Simulation summary

We ran DFT (r2SCAN) on Sr3Sn5O12 [#230] and found that its least plasma energy over polarisations is 1.31 eV, its ratio of the second-greatest to the greatest of the three principal plasma energies is 1, its share of sunlight that a flat surface absorbs is 71 %, its transmittance of daylight through a film 10 nm thick is 97 %, its plasmonic quality −ε1/ε2 at 633 nm is 0.00 and its reflectance at 633 nm is 3 %. We ran DFT (r2SCAN) on In11S16 [#115] and found that its least plasma energy over polarisations is 1.70 eV, its ratio of the second-greatest to the greatest of the three principal plasma energies is 1, its share of sunlight that a flat surface absorbs is 80 %, its transmittance of daylight through a film 10 nm thick is 87 %, its plasmonic quality −ε1/ε2 at 633 nm is 0.00 and its reflectance at 633 nm is 18 %.